Computed values

Task: estimate the r2SCAN molecular dynamics result for the recoil ejection of Cl from the surface of clean W(110) + 3.5 Cl/nm² (kick along the outward normal to the Cl atom, which has 3 Cl-W bonds to the surface and is outermost, 0.85 nm² cell at 0 K, one trajectory after a recoil of 4.479 eV).
Answer: normal component of the Cl kinetic energy after 10.5 fs 3.84 eV, normal component of the Cl kinetic energy after 23.09 fs 2.79 eV, normal component of the Cl kinetic energy after 38.09 fs 1.90 eV, normal component of the Cl kinetic energy after 53.08 fs 1.34 eV, normal component of the Cl kinetic energy after 74.73 fs 0.92 eV and normal component of the Cl kinetic energy after 100.21 fs 0.71 eV

Task: estimate the r2SCAN molecular dynamics result for the recoil ejection of Cl from the surface of hydrogen-terminated silicon (111) surface (one H per topmost atom) after replacing 5.2 hydrogen atoms per square nanometer with chlorine (kick along the outward normal to the Cl atom, which has 1 Cl-Si bond to the surface and is outermost, 1.15 nm² cell at 0 K, one trajectory after a recoil of 4.949 eV).
Answer: normal component of the Cl kinetic energy after 10.27 fs 3.94 eV, normal component of the Cl kinetic energy after 22.85 fs 2.57 eV, normal component of the Cl kinetic energy after 38.25 fs 1.52 eV, normal component of the Cl kinetic energy after 58.05 fs 0.84 eV and normal component of the Cl kinetic energy after 84.45 fs 0.56 eV

Task: estimate the r2SCAN molecular dynamics result for the recoil ejection of Cl from the surface of β-Si3N4(0001) with 6.0 Cl and 6.0 NH per nm² (kick along the outward normal to the Cl atom, which has 1 Cl-Si bond to the surface and is outermost, 1.50 nm² cell at 0 K, one trajectory after a recoil of 5.867 eV) (remark: the fragment may still share charge with the slab where its flight was stopped).
Answer: normal component of the Cl kinetic energy after 10.3 fs 4.82 eV, normal component of the Cl kinetic energy after 20.8 fs 3.53 eV, normal component of the Cl kinetic energy after 32.8 fs 2.51 eV, normal component of the Cl kinetic energy after 46.3 fs 1.81 eV and normal component of the Cl kinetic energy after 64.3 fs 1.43 eV

Task: estimate the r2SCAN molecular dynamics result for the recoil ejection of Cl from the surface of initially clean TiN(100) with 2.8 Cl atoms added per nm² (kick along the outward normal to the Cl atom, which has 1 Cl-Ti bond to the surface and is outermost, 0.71 nm² cell at 0 K, one trajectory after a recoil of 4.378 eV) (remark: the fragment may still share charge with the slab where its flight was stopped).
Answer: normal component of the Cl kinetic energy after 10.63 fs 3.69 eV, normal component of the Cl kinetic energy after 23.5 fs 2.66 eV, normal component of the Cl kinetic energy after 38.79 fs 1.88 eV, normal component of the Cl kinetic energy after 55.63 fs 1.43 eV and normal component of the Cl kinetic energy after 72.47 fs 1.22 eV

Q: What does r2SCAN molecular dynamics give for the recoil ejection of Cl from the surface of Cu(100), with half a layer of Cl in fourfold hollows (c(2×2)) (kick along the outward normal to the Cl atom, which has 4 Cl-Cu bonds to the surface and is outermost, 1.01 nm² cell at 0 K, one trajectory after a recoil of 3.755 eV) (remark: the fragment may still share charge with the slab where its flight was stopped)?
A: The normal component of the Cl kinetic energy after 13.28 fs is 3.14 eV, the normal component of the Cl kinetic energy after 24.74 fs is 2.40 eV, the normal component of the Cl kinetic energy after 40.91 fs is 1.64 eV, the normal component of the Cl kinetic energy after 60.56 fs is 1.11 eV, the normal component of the Cl kinetic energy after 79.95 fs is 0.84 eV and the normal component of the Cl kinetic energy after 106.24 fs is 0.65 eV.

Q: What does r2SCAN molecular dynamics give for the recoil ejection of Cl from the surface of chlorinated monoclinic HfO2(-111), with 2.3 terminal Cl and 6.9 bridging Cl per nm² (kick 25° from the outward normal at a random open azimuth to the Cl atom, which has 1 Cl-Hf bond to the surface and is outermost, 1.31 nm² cell at 0 K, one trajectory after a recoil of 6.091 eV) (remark: the fragment may still share charge with the slab where its flight was stopped)?
A: The normal component of the Cl kinetic energy after 10.93 fs is 4.19 eV, the normal component of the Cl kinetic energy after 21.52 fs is 3.24 eV, the normal component of the Cl kinetic energy after 35.42 fs is 2.39 eV, the normal component of the Cl kinetic energy after 48.72 fs is 1.87 eV, the normal component of the Cl kinetic energy after 65.76 fs is 1.47 eV and the normal component of the Cl kinetic energy after 83.97 fs is 1.27 eV.